DFT results

Compound, Symmetry, Functional, Result
tetragonal Cu₂PdS₄Sn, No. 121, DFT (r2SCAN), electric field gradient Vzz at Cu -1.51 ×10²¹ V/m²; η of the EFG at Cu 0.00; Cu NQCC (absolute value) 8.02 MHz; max. NQR freq. (Cu) 4.01 MHz; electric field gradient Vzz at Sn -3.79 ×10²¹ V/m²; η of the EFG at Sn 0.00
monoclinic Br₆LaLiTl₂, No. 14, r2SCAN+rVV10, electric field gradient Vzz at La -1.44 ×10²¹ V/m²; η of the EFG at La 0.88; La NQCC (absolute value) 7.16 MHz; max. NQR freq. (La) 1.41 MHz
hexagonal Ca₃Ga₃Ge₂Ir, No. 189, DFT (r2SCAN), electric field gradient Vzz at Ca -0.78 ×10²¹ V/m²; η of the EFG at Ca 0.03; Ca NQCC (absolute value) 0.767 MHz; max. NQR freq. (Ca) 0.164 MHz; electric field gradient Vzz at Ga -7.41 ×10²¹ V/m²; η of the EFG at Ga 0.36
BiNiIO6, P-31c, DFT (r2SCAN), electric field gradient Vzz at Bi -9.49 ×10²¹ V/m²; η of the EFG at Bi 0.01; Bi NQCC (absolute value) 96.8 MHz; max. NQR freq. (Bi) 16.1 MHz; electric field gradient Vzz at Ni 0.45 ×10²¹ V/m²; η of the EFG at Ni 0.04
orthorhombic O₄PtSr₂, No. 55, DFT (r2SCAN), electric field gradient Vzz at Sr -11.1 ×10²¹ V/m²; η of the EFG at Sr 0.63; Sr NQCC (absolute value) 82.0 MHz; max. NQR freq. (Sr) 13.2 MHz
tetragonal AgAl₂Ta, No. 123, DFT (r2SCAN), electric field gradient Vzz at Ta -0.74 ×10²¹ V/m²; η of the EFG at Ta 0.00; Ta NQCC (absolute value) 57.1 MHz; max. NQR freq. (Ta) 12.2 MHz; electric field gradient Vzz at Ag 10.9 ×10²¹ V/m²; η of the EFG at Ag 0.00
monoclinic Mg₂Sc, No. 12, DFT (r2SCAN), electric field gradient Vzz at Sc 0.95 ×10²¹ V/m²; η of the EFG at Sc 0.31; Sc NQCC (absolute value) 5.08 MHz; max. NQR freq. (Sc) 1.08 MHz
monoclinic C₁₂H₁₆Cl₄N₂Pd, No. 12, r2SCAN+rVV10, electric field gradient Vzz at N 1.93 ×10²¹ V/m²; η of the EFG at N 0.61; N NQCC (absolute value) 0.954 MHz; max. NQR freq. (N) 0.860 MHz; electric field gradient Vzz at Cl 17.8 ×10²¹ V/m²; η of the EFG at Cl 0.08